self-standing TiO₂(210) film of 4 cationic layers derived from the bulk brookite structure, indices based on a 9.2 × 5.4 × 5.1 Å unit cell, bare surfaces by one-shot HSE06 on r2SCAN+rVV10 orbitals and geometries (remark: not checked against measurements; these methods wrongly put other TiO2 phases below rutile) -> energy relative to bulk rutile (P42/mnm) 174.9 meV per cation, energy of the parent bulk crystal relative to bulk rutile (P42/mnm) -42.7 meV per cation